Crystal, Symmetry, Case, Method, Result
Se2 Tb1 Tl1, #166, p-type carriers, r²SCAN with spin–orbit coupling, thermoelectric power at 600 K and a carrier density of 1e+18 cm⁻³ 428 uV/K; thermoelectric power at 600 K and a carrier density of 1e+19 cm⁻³ 237 uV/K; thermoelectric power at 600 K and a carrier density of 1e+20 cm⁻³ 88 uV/K
Ba1 Ge1 O6 Pt1, #149, -, DFT (r2SCAN), closest Ge–O contact distance 1.90 Å; closest Pt–O contact distance 1.95 Å; closest Ba–O contact distance 2.68 Å